With HISS, we obtain for an O vacancy with added N near the interface of monoclinic HfO2(001) on amorphous SiO2 (0.8 Å into the monoclinic HfO2 from interface 2) (remark: one site in one model; the passivant doesn't stay bonded at the defect; the same calculation in HSE06 missed its lab check) a CTL (+4/+3) relative to the m-HfO2 VBM of 1.24 eV.
Calculations on the niobium–calcium complex (Nb_Hf–Ca_Hf) in monoclinic HfO2 (P2_1/c) (spin-1/2 center with charge -2 and roughly C1 symmetry) with DD-PBE0 on HSE06 geometries yield a net unpaired spin on all calcium atoms combined of 0.00 electrons, a net unpaired spin on all hafnium atoms combined of 0.04 electrons, a net unpaired spin on all niobium atoms combined of 0.75 electrons and a net unpaired spin on all oxygen atoms combined of 0.20 electrons.
With r2SCAN meta-GGA, we obtain for In on Al's site near the interface of amorphous Al2O3 on bixbyite In2O3(001) (1.7 Å into the amorphous Al2O3 from interface 1, at a site bonded to 4 O, Fermi level at the VBM of bixbyite In2O3, against tetragonal In and fcc Al) (remark: one site in one model; not converged with the cell's size; not checked against measurements) a formation energy for a defect charge of 0 of 3.41 eV.
With RPBE//rev-vdW-DF2, we obtain for the reaction Ni(EtCp)2* → Ni(EtCp)* + (EtCp)* on Al/Ni-terminated NiAl(110) precovered with 11.0 H per nm² (1.64 nm² cell) (remark: the clean surface's value is doubtful) a change in apparent activation energy relative to the clean surface, both measured from the gas phase of 0.26 eV.